{"formula": "B₃N₂P", "sg": "Fmm2", "case": "3 GPa", "xc": "HSE06+D3(BJ)", "strong-absorption onset (α = 10 μm⁻¹) [eV]": 3.196, "reflectance R at λ = 589 nm [%]": 21.25, "index of refraction at 589 nm": 2.710, "optical extinction coefficient at a wavelength of 589 nm": 0.002, "index of refraction at 193 nm": 1.980, "optical extinction coefficient at a wavelength of 193 nm": 0.954}
{"formula": "Be₃Cd₃SeTe₅", "sg": "P3m1", "case": "fixed Be₃Zn₃SeTe₅ cell", "xc": "PBEsol", "harmonic mean of the directional hole effective masses [m_0]": 0.369}
{"formula": "hexagonal ZrO", "sg": "P-62m", "xc": "PBEsol", "mean density of states in a window of roughly ±0.2 eV centred on EF [states/eV per atom]": 0.053}
{"formula": "CoSb2-type IrN₂", "case": "(100) biaxial strain, ε∥ = -2.25%, ε⊥ = 0", "xc": "HSE06", "theoretical bandgap energy [eV]": 1.16}
{"formula": "SrCa₃MgIn₃", "sg": "R3m", "case": "50% unlike-species pairs, R3m ordering", "xc": "HSE03", "mean density of states in a window of roughly ±0.4 eV centred on EF [states/eV per atom]": 0.451}
{"formula": "Y₄SnTe₄", "sg": "C2/m", "xc": "r2SCAN", "volume per atom [Å^3/atom]": 33.2}
{"formula": "PtSeO₄", "sg": "Cmcm", "case": "2.5 GPa", "xc": "GW (G0W0 from HSE06)", "theoretical bandgap energy [eV]": 1.90}
{"formula": "ordered Sc₂MnFeSi₁.₅Ge₀.₅", "sg": "Pm", "case": "(010) biaxial strain, ε∥ = +3%, ε⊥ = 0", "xc": "r2SCAN", "mean density of states in a window of roughly ±0.4 eV centred on EF [states/eV per atom]": 0.618, "spin polarization around the Fermi energy [%]": -26.06, "maximum atom-resolved spin moment [μB]": 3.708, "energy relative to the unstrained structure [meV/atom]": 19.19, "mean biaxial stress (tension positive) [GPa]": 6.059}
{"formula": "PtNi2In", "sg": "I-4m2", "xc": "r2SCAN", "ΔEf [eV per atom]": -0.20}
{"formula": "Hf₃Cr₂C₂N₃", "sg": "R3m", "xc": "MACE-MPA-0 (machine-learned potential)", "remark": "without LO-TO splitting", "highest phonon wavenumber at q = 0 (without LO–TO splitting) [1/cm]": 576}
{"formula": "Ni₇Cu₂", "sg": "P-62m", "xc": "SCAN+rVV10", "remark": "doubtful: it includes the strain energy of another functional's geometry", "ΔEf [eV per atom]": 0.09}
{"formula": "bcc Cr", "xc": "TPSS", "mean density of states in a window of roughly ±0.2 eV centred on EF [states/eV per atom]": 0.680, "mean Fermi velocity ⟨vF⟩ [10⁵ m/s]": 5.394}
{"formula": "TiNbGaC", "sg": "Pm", "xc": "PET-MAD-S 1.6 (machine-learned potential)", "lowest zone-center optical phonon frequency (negative if imaginary) [1/cm]": 77.64}
{"formula": "Li₄CdN₂", "sg": "C2/m", "case": "-2.4% biaxial strain parallel to (0001)", "xc": "HSE06", "strong-absorption onset (α = 10 μm⁻¹) [eV]": 2.831, "reflectance R at λ = 589 nm [%]": 22.20, "index of refraction at 589 nm": 2.782, "index of refraction at 193 nm": 1.670, "optical extinction coefficient at a wavelength of 193 nm": 1.364}
{"formula": "ordered Mg₀.₄Zn₀.₆Se₀.₆Te₀.₄", "sg": "R3m", "xc": "SevenNet-0 (machine-learned potential)", "remark": "without LO-TO splitting", "highest phonon wavenumber at q = 0 (without LO–TO splitting) [1/cm]": 309}
{"formula": "In₃Al₃P₄As₂", "sg": "P3m1", "case": "+2% biaxial strain parallel to (0001)", "xc": "r2SCAN", "harmonic mean of the directional hole effective masses [m_0]": 0.276, "energy relative to the unstrained structure [meV/atom]": 9.139, "mean biaxial stress (tension positive) [GPa]": 2.998}